Simulation summary

low-density a-InGaZnO₄ model with ρ = 5.53 g·cm⁻³, O atom (neighbours Ga at 1.81 Å (which has 4 O), Zn at 2.11 Å (4 O), In at 2.24 Å (4 O), In at 2.49 Å (5 O); 2.14 Å from the defect) at an O vacancy (charge +2; the missing O was bonded to 2 In and 1 Ga; nearest metals In at 2.2 Å, Ga at 2.3 Å, In at 2.4 Å, In at 3.3 Å and Ga at 3.6 Å) / HSE06 ΔSCF on r2SCAN geometries (remark: not checked against measurements; a learned potential made the glass; without the cell's charged background, about 0.2 eV higher per unit of positive charge) / XPS chemical shift ΔE_b of the O 1s level relative to its mean in the defect-free film: 1.02 eV